Computed values

Formula  Space group  Case  experimental value  Theory  Remark  Result
LaCo2Ga5  Immm  (100) surface, 6.0 Å film  -  BEEF-vdW  -  average DOS within approximately ±0.2 eV of the Fermi level 0.861 states/eV per atom
monoclinic C3 Hf6 O2  #12  -  -  HSE06  -  average DOS within approximately ±0.4 eV of the Fermi level 0.231 states/eV per atom
monoclinic At1 Ca1 H1 O1  #12  -  -  PBEsol  -  transverse wave speed c_T in a polycrystalline solid 1.367 km/s; Debye temperature (elastic) 164.5 K
monoclinic Bi2 Sb2 Se1 Te5  #12  neutral Bi vacancy, 30-atom cell, from the pure elements  -  rVV10  -  formation enthalpy 2.4 eV
stishovite (SiO2)  -  (001) surface plane, 9.4 Å film  SiO2 (amorphous): electron affinity = 0.9 eV (298 K)  PBEsol  -  electron affinity χ 4.3 eV
monoclinic Hg4 Se3 Te3 Zn2  #6  As-for-Te substitution (next to 4 Hg), 1 in 6  -  HSE06  doubtful  net spin magnetisation per cell 0.000 Bohr magnetons; highest spin magnetic moment among all atomic sites 0.000 Bohr magnetons
orthorhombic ordered Cd0.2Zn0.8S  #44  -  -  r2SCAN+D4  -  ΔE_f -1.0 eV/atom
La3Ti2N6  -  (101) film, about 8 Å thick (on the ordered crystal's own axes), with V for the outermost Ti  -  HSE06  -  calculated smallest valence-to-conduction band gap at the same k-point 1.540 eV
monoclinic Ba2Cu4Zn5 intermetallic  #12  -  -  OFR2  doubtful: it includes the strain energy of another functional's geometry  ΔE_f -0.1 eV/atom
rhombohedral BaIr intermetallic  #166  (11-20) surface plane, 8.7 Å film  -  PBEsol  doubtful  magnetization M 0.1 μ_B/atom
triclinic Cd5 S4 Se2 Zn1  #1  -  -  HSE06  -  calculated largest spacing between adjacent energy levels near the Fermi level 1.934 eV; calculated energy of the lowest unoccupied state relative to the highest occupied state 1.934 eV
tetragonal Mg4La3 intermetallic  #139  -  -  r2SCAN-L  -  average DOS within approximately ±0.2 eV of the Fermi level 1.021 states/eV per atom
monoclinic Mg4Al3GaS10 (magnesium aluminum gallium sulfide)  #8  -  -  r2SCAN+D3(BJ)  -  volume per atom 20 Å^3/atom
(100) tetragonal N1 O1 Sb1 Th2 surface  #119  10.0 Å film  -  SCAN+rVV10  doubtful: it includes the strain energy of another functional's geometry  surface formation energy 1.6 J m-2
Pb2CdS3  Immm  (001) surface, 6.1 Å film  -  r²SCAN  -  ionisation energy 4.4 eV
MgScZr2C  P4/mmm  -  -  BEEF-vdW  -  average DOS within approximately ±0.4 eV of the Fermi level 0.722 states/eV per atom
orthorhombic Nb5V3Pd intermetallic  #44  -  -  PBEsol  -  average DOS within approximately ±0.4 eV of the Fermi level 1.022 states/eV per atom; energy of mixing ΔE_mix (reference states: Nb8Pd and V8Pd, both in space group I4/mmm) 38.19 meV per atom
tetragonal Pt4Au intermetallic  #87  (101) surface plane, 10.0 Å film  -  HISS  -  calculated VBM–CBM gap 0.0 eV
tetragonal ZrTi2Si2 (zirconium titanium silicide)  #127  -  -  SG4  -  ΔE_f -0.9 eV/atom
ilmenite CdSnO3  #148  neutral Sn-on-Cd antisite defect, 40-atom cell, from the pure elements  -  SOGGA11  doubtful: it includes the strain energy of another functional's geometry  formation enthalpy 0.9 eV
HgGeSe  P21/m  -  -  PBEsol  -  lattice parameter along the a axis 3.952 Å; b-axis lattice constant 3.952 Å; c-axis lattice parameter 8.936 Å; crystal density 8.380 g/cm^3; average nearest-neighbour interatomic distance 2.676 Å; conventional-cell β 90.19 °
monoclinic Zr3Cu4Si4 (zirconium copper silicide)  #12  Ta-for-Zr substitution (12-fold site), 1 in 9  -  HSE06  -  ΔE_sub 1.6 eV
ScTiNi5Pd  P4/mmm  -  -  MACE-MPA-0 (machine-learned potential)  -  volume per atom 13 Å^3/atom
orthorhombic La2Rh3PtP4 (lanthanum rhodium platinum phosphide)  #21  -  -  PBEsol  -  average DOS within approximately ±0.4 eV of the Fermi level 0.515 states/eV per atom